Calculations on MgPd6Zn5(010) (space group Cmmm) (18.4 Å thin film) with DFT-PBEsol yield a calculated band-gap energy of 0.00 eV.